At the DFT-PBEsol level, the (010) surface of CdZn2Se3 (Cc) (6.1 Å film) shows a valence band maximum below the vacuum level of 5.57 eV.
According to DFT-r2SCAN, a (110)-oriented surface of orthorhombic cesium aluminum selenide (CsAlSe2) (Ama2) (slab thickness = 8.3 Å) has a valence band maximum below the vacuum level of 5.20 eV.
At the DFT (LDA) level, a (001)-oriented surface of beta-ZnMoO4 (slab thickness = 7.3 Å) shows a valence band maximum below the vacuum level of 7.78 eV.
At the DFT (LDA) level, the (100) surface of InAl2As2Sb (I-4m2) (10.6 Å film) shows a valence band maximum below the vacuum level of 4.98 eV.
At the r²SCAN+D3(BJ) level, a (100)-oriented surface of tetragonal gallium arsenide (GaAs) (P42/mnm) (slab thickness = 13.8 Å) shows a valence band maximum below the vacuum level of 5.27 eV. As measured, GaAs (F-43m) has an ionisation energy of 5.54 eV ((100) face, average over various surface reconstructions).
At the N12 level, a (11-20)-oriented surface of trigonal Sr2Ag2PBi (P3m1) (slab thickness = 9.3 Å) shows a valence band maximum below the vacuum level of 3.46 eV.
At the DFT-HSE06 level, a (110)-oriented surface of tetragonal MgSO4 (I41/amd) (slab thickness = 11.6 Å) shows a valence band maximum below the vacuum level of 9.25 eV.
According to DFT-HSE06, a (010)-oriented surface of monoclinic BaPbHgO2Br2 (Cm) (slab thickness = 10.3 Å) has a valence band maximum below the vacuum level of 5.90 eV.
According to DFT-r2SCAN, a Fe atom occupying a Pd lattice site in a sheet of PdGeS3 (site fraction 1/4) (remark: doubtful) has a valence band maximum below the vacuum level of 5.39 eV.
According to MS0, a (100)-oriented surface of tetragonal francium tin iodide (Fr2SnI4) (I4/mmm) (slab thickness = 15.3 Å) has a valence band maximum below the vacuum level of 4.67 eV.
According to DFT-PBEsol, a (110)-oriented surface of tetragonal magnesium hafnium platinum antimonide (MgHfPt2Sb2) (I-42d) (slab thickness = 4.5 Å) has a valence band maximum below the vacuum level of 4.20 eV.
According to DFT-r2SCAN, the (001) surface of SnS (P4/nmm) (5.7 Å film) has a valence band maximum below the vacuum level of 4.74 eV. In experiments on SnS (Pnma), the ionisation energy is 4.71 eV (single crystal, 300 K, XPS).
At the DFT-r2SCAN level, a (010)-oriented surface of orthorhombic calcium lead telluride (CaPb2Te3) (Immm) (slab thickness = 9.6 Å) shows a valence band maximum below the vacuum level of 4.68 eV.
At the v2-sregTM level, the (001) surface of SrPo (Fm-3m) (6.8 Å film) shows a valence band maximum below the vacuum level of 4.70 eV.
According to DFT-HSE06, the (100) surface of LuInO3 (Pnma) (11.4 Å film) has a valence band maximum below the vacuum level of 6.78 eV.
At the DFT-PBEsol level, a sheet of WMo2Se6 shows a valence band maximum below the vacuum level of 5.29 eV.
According to N12-SX, an ultrathin sheet of monoclinic BiSbS3 (C2/m) (1 layer thick) has a valence band maximum below the vacuum level of 6.53 eV.
At the r²SCAN+rVV10+SOC level, the (100) surface of Rb2CaBr4 (C2/m) (12.2 Å film) shows a valence band maximum below the vacuum level of 6.08 eV.
At the r²SCAN+D3(BJ) level, a (100)-oriented surface of monoclinic indium aluminum arsenide (In2AlAs3) (C2) (slab thickness = 18.9 Å) shows a valence band maximum below the vacuum level of 5.27 eV.
At the DFT-PBEsol level, a (11-20)-oriented surface of trigonal TlSbTeO6 (P312) (slab thickness = 5.3 Å) shows a valence band maximum below the vacuum level of 6.59 eV.
According to DFT-r2SCAN, a (010)-oriented surface of orthorhombic francium lithium arsenide (FrLi2As) (Pmmn) (slab thickness = 7.0 Å) has a valence band maximum below the vacuum level of 2.77 eV.
At the DFT (LDA) level, a sheet of InGeS3 (P-31m) (2 layers) shows a valence band maximum below the vacuum level of 6.30 eV.
At the r²SCAN+D4 level, a (001)-oriented surface of orthorhombic barium selenide (BaSe3) (Cmcm) (slab thickness = 8.8 Å) shows a valence band maximum below the vacuum level of 4.49 eV.
According to DFT-r2SCAN, a (11-20)-oriented surface of rhombohedral ordered Ba0.5Sr0.5Te (R3m) (slab thickness = 11.7 Å) has a valence band maximum below the vacuum level of 4.27 eV.
According to DFT (LDA), a sheet of ZnPS3 (R-3) (2 layers) has a valence band maximum below the vacuum level of 6.16 eV.
According to DFT-r2SCAN, the (001) surface of YInO3 (Pnma) (5.5 Å film) has a valence band maximum below the vacuum level of 6.12 eV.
At the DFT-PBEsol level, a (100)-oriented surface of tetragonal cesium lithium cadmium telluride (CsLiCdTe2) (I-4m2) (slab thickness = 9.2 Å) shows a valence band maximum below the vacuum level of 4.92 eV.
At the N12 level, a (100)-oriented surface of tetragonal ordered Mg0.4Cd0.2Zn0.4S (I-4m2) (slab thickness = 3.9 Å) shows a valence band maximum below the vacuum level of 5.95 eV.
According to HSE06@PBE, a (10-10)-oriented surface of trigonal Cs3Cl2Br (P-3m1) (slab thickness = 8.6 Å) has a valence band maximum below the vacuum level of 6.11 eV.
According to DFT-HSE06, the (110) surface of NaBaHgBi (F-43m) (14.1 Å film) has a valence band maximum below the vacuum level of 3.56 eV.
According to TASK, a (110)-oriented surface of tetragonal CaC4O4 (I41/amd) (slab thickness = 7.3 Å) has a valence band maximum below the vacuum level of 7.25 eV.
According to DFT-r2SCAN, a (100)-oriented surface of tetragonal cesium nickel chloride (Cs2NiCl5) (I4mm) (slab thickness = 14.4 Å) has a valence band maximum below the vacuum level of 6.69 eV.